Computed values

Within MS-B86bl, Ti6RuTeSe in P-6 is found to have a near-Fermi-level density of states (DOS, window half-width ≈ 0.4 eV) of 0.895 states/eV per atom.
Within WC, Ir4Mn in C2/m is found to have a near-Fermi-level density of states (DOS, window half-width ≈ 0.4 eV) of 0.946 states/eV per atom and a largest on-site spin moment of 2.171 μ_B.
Within r2SCAN meta-GGA, Ag4Al3GaTe8 in Cm (ε_[001] = -4.5%, uniaxial) is found to have a near-Fermi-level density of states (DOS, window half-width ≈ 0.4 eV) of 0.072 states/eV per atom, an E_strain of 9.478 meV per atom and a uniaxial stress (tension positive) of -2.152 GPa.
SrCaY2O8 in Cm was studied in SG4, where its near-Fermi-level density of states (DOS, window half-width ≈ 0.4 eV) equals 0.946 states/eV per atom.
Ni3PdAu4Bi8 in P-3m1 was studied in SOGGA, where its near-Fermi-level density of states (DOS, window half-width ≈ 0.4 eV) equals 0.487 states/eV per atom.
Sc4Ru3Pd in P4/mmm was studied in DFT (PBEsol), where its near-Fermi-level density of states (DOS, window half-width ≈ 0.4 eV) equals 0.606 states/eV per atom.
Rb2NiF5 in P4/mmm (ferromagnetic (100) planes stacked antiferromagnetically) was studied in DFT (PBEsol), where its near-Fermi-level density of states (DOS, window half-width ≈ 0.4 eV) equals 0.256 states/eV per atom, its largest on-site spin moment equals 0.204 μ_B and its E − E(FM start) equals -3.29 meV per Ni atom.
Mn2Ir5Rh5 in Pmmm (sheared by +4.5% between the [010] and [100] axes) was studied in DFT-LDA, where its near-Fermi-level density of states (DOS, window half-width ≈ 0.4 eV) equals 1.083 states/eV per atom, its near-EF spin polarization equals 18.36 % and its largest on-site spin moment equals 2.301 μ_B.